We ran DFT-r2SCAN on NbW4Ir5 in P4/mmm and found that its absorption cross section per unit volume of a small sphere in water from 400 to 700 nm is 8.7 μm²/μm³ and its absorption cross section per unit volume of a small sphere in water from 700 to 1350 nm is 5.0 μm²/μm³.
We ran DFT-r2SCAN on TiNi9Ge2 in P4/mmm and found that its absorption cross section per unit volume of a small sphere in water from 400 to 700 nm is 13 μm²/μm³ and its absorption cross section per unit volume of a small sphere in water from 700 to 1350 nm is 2.4 μm²/μm³.
We ran DFT-r2SCAN on TiW in P4/nmm and found that its absorption cross section per unit volume of a small sphere in water from 400 to 700 nm is 12 μm²/μm³ and its absorption cross section per unit volume of a small sphere in water from 700 to 1350 nm is 4.5 μm²/μm³.
We ran DFT-r2SCAN on WAl5 in P6322 and found that its absorption cross section per unit volume of a small sphere in water from 400 to 700 nm is 7.1 μm²/μm³ and its absorption cross section per unit volume of a small sphere in water from 700 to 1350 nm is 2.9 μm²/μm³.
When monoclinic Sc4SnO in C2/c is calculated with DFT-r2SCAN, the absorption cross section per unit volume of a small sphere in water from 400 to 700 nm is 18 μm²/μm³ and the absorption cross section per unit volume of a small sphere in water from 700 to 1350 nm is 6.5 μm²/μm³.
When tetragonal SrMgIn2Ga in I-4m2 is calculated with DFT-r2SCAN, the absorption cross section per unit volume of a small sphere in water from 400 to 700 nm is 13 μm²/μm³ and the absorption cross section per unit volume of a small sphere in water from 700 to 1350 nm is 4.9 μm²/μm³.
When tetragonal BaNiAuSn2 in P4/nmm is calculated with DFT-r2SCAN, the absorption cross section per unit volume of a small sphere in water from 400 to 700 nm is 25 μm²/μm³ and the absorption cross section per unit volume of a small sphere in water from 700 to 1350 nm is 6.1 μm²/μm³.
We ran DFT-r2SCAN on monoclinic HfPd8In2 in C2/m and found that its absorption cross section per unit volume of a small sphere in water from 400 to 700 nm is 15 μm²/μm³ and its absorption cross section per unit volume of a small sphere in water from 700 to 1350 nm is 5.4 μm²/μm³.
We ran DFT-r2SCAN on Mg8Ni2Rh in C2/m and found that its absorption cross section per unit volume of a small sphere in water from 400 to 700 nm is 14 μm²/μm³ and its absorption cross section per unit volume of a small sphere in water from 700 to 1350 nm is 5.8 μm²/μm³.
We ran DFT-r2SCAN on tetragonal Pd9Cu2Bi in P4/mmm and found that its absorption cross section per unit volume of a small sphere in water from 400 to 700 nm is 16 μm²/μm³ and its absorption cross section per unit volume of a small sphere in water from 700 to 1350 nm is 3.4 μm²/μm³.
We ran DFT-r2SCAN on tetragonal Nb5AlSb2 in I4/mcm and found that its absorption cross section per unit volume of a small sphere in water from 400 to 700 nm is 13 μm²/μm³ and its absorption cross section per unit volume of a small sphere in water from 700 to 1350 nm is 4.3 μm²/μm³.
We ran DFT-r2SCAN on tetragonal BiScTaO6 in P42nm and found that its absorption cross section per unit volume of a small sphere in water from 400 to 700 nm is 9.5 μm²/μm³ and its absorption cross section per unit volume of a small sphere in water from 700 to 1350 nm is 6.7 μm²/μm³.
When MgZn2-type UNi2 is calculated with DFT-r2SCAN, the absorption cross section per unit volume of a small sphere in water from 400 to 700 nm is 9.4 μm²/μm³ and the absorption cross section per unit volume of a small sphere in water from 700 to 1350 nm is 2.9 μm²/μm³.
We ran DFT-r2SCAN on tetragonal Ta4NbRu5 in P4/mmm and found that its absorption cross section per unit volume of a small sphere in water from 400 to 700 nm is 8.4 μm²/μm³ and its absorption cross section per unit volume of a small sphere in water from 700 to 1350 nm is 5.2 μm²/μm³.
We ran DFT-r2SCAN on orthorhombic Pd6Cu5Ge in Cmmm and found that its absorption cross section per unit volume of a small sphere in water from 400 to 700 nm is 20 μm²/μm³ and its absorption cross section per unit volume of a small sphere in water from 700 to 1350 nm is 4.5 μm²/μm³.
When tetragonal Na2Sr2Zn in I4/mmm is calculated with DFT-r2SCAN, the absorption cross section per unit volume of a small sphere in water from 400 to 700 nm is 75 μm²/μm³ and the absorption cross section per unit volume of a small sphere in water from 700 to 1350 nm is 5.7 μm²/μm³.